Simulation summary

Task: estimate the r2SCAN+rVV10 result for an S atom (in C2H5S; bonded to C, and to 3 Mo of the surface) of reacted EtSH (split into C2H5S (on Mo) and H (on Mo)) on Mo(110), with half a layer of O in threefold hollows (2×1) (coverage 0.89 per nm²) (remark: other products may be lower).
Answer: bond length S-C 1.85 Å, shortest bond length S-Mo (to the surface) 2.38 Å, longest bond length S-Mo (to the surface) 2.49 Å and height above the adsorbate-free surface's top heavy atom 0.7 Å

Q: What does r2SCAN+rVV10 give for an S atom (in C2H5S; bonded to C, and to Zr of the surface; accepting 2 H bonds from O) of reacted EtSH (split into C2H5S (on Zr) and H (on O)) on hydroxylated monoclinic ZrO2(-111) surface (4.5 bridging OH/nm²) (adsorption density 0.75 nm⁻²) (remark: other products may be lower)?
A: The bond length S-C is 1.83 Å, the bond length S-Zr (to the surface) is 2.61 Å, the shortest hydrogen-bond length from H to its acceptor (accepted from O) is 2.14 Å and the height above the adsorbate-free surface's top heavy atom is 0.9 Å.

Q: What does r2SCAN+rVV10 give for an S atom (bonded to 2 C) of gaseous thiophene (molecule in isolation)?
A: The bond length S-C is 1.71 Å.

Task: estimate the r2SCAN+rVV10 result for an S atom (in CH3S; bonded to C, and to 3 W of the surface) of reacted MeSH (split into CH3S (on W) and H (on W)) on pristine tungsten (110) substrate (adsorption density 0.88 nm⁻²) (remark: other products may be lower).
Answer: bond length S-C 1.83 Å, shortest bond length S-W (to the surface) 2.41 Å, longest bond length S-W (to the surface) 2.45 Å and height above the adsorbate-free surface's top heavy atom 1.8 Å

Q: What does r2SCAN+rVV10 give for an S atom (in C2H5S; bonded to C, and to 3 Co of the surface) of the adsorbed product of the step EtSH → SEt* + H* (EtSH dissociates at a bond to H) on bare Co(0001) (coverage 1.19 per nm²) (remark: the product may have lower forms)?
A: The bond length S-C is 1.85 Å, the shortest bond length S-Co (to the surface) is 2.18 Å, the longest bond length S-Co (to the surface) is 2.27 Å and the height above the adsorbate-free surface's top heavy atom is 1.7 Å.

Task: estimate the r2SCAN+rVV10 result for an S atom (in CH3S; bonded to C, and to Si of the surface) of reacted MeSH (split into CH3S (on Si) and H (on Si)) on bare Si(100) slab with p(2×2) dimer buckling (adsorption density 0.85 nm⁻²) (remark: other products may be lower).
Answer: bond length S-C 1.82 Å, bond length S-Si (to the surface) 2.13 Å and height above the adsorbate-free surface's top heavy atom 1.8 Å

Task: estimate the r2SCAN+rVV10 result for an S atom (in C2H5S; bonded to C, and to 2 Zn of the surface) of the adsorbed product of the step OH* + EtSH → SEt* + H2O on hydroxylated wurtzite ZnO(0001), with 5.6 bridging OH per nm² (coverage 0.92 per nm²) (remark: the slab has an unscreened polarization field; the product may have lower forms).
Answer: bond length S-C 1.83 Å, shortest bond length S-Zn (to the surface) 2.40 Å, longest bond length S-Zn (to the surface) 2.44 Å and height above the adsorbate-free surface's top heavy atom 0.6 Å

Q: What does r2SCAN+rVV10 give for an S atom (bonded to C, and to Si of the surface) of intact adsorbed COS on bare CoSi2(111) slab whose topmost trilayer is Si–Co–Si (adsorption density 0.91 nm⁻²) (remark: at best metastable, as a reacted form is lower)?
A: The bond length S-C is 1.73 Å, the bond length S-Si (to the surface) is 2.24 Å and the height above the adsorbate-free surface's top heavy atom is 2.1 Å.